compound  system  method  remark  E_seg (best site, relative to the matching site in bulk CoSi2, negative if bound) [eV]
interstitial C at the Σ3 (112)[1-10] symmetric tilt grain boundary in fluorite CoSi2  0.96 solute atoms per nm²  DFT (PBEsol)  not checked against measurements  -1.08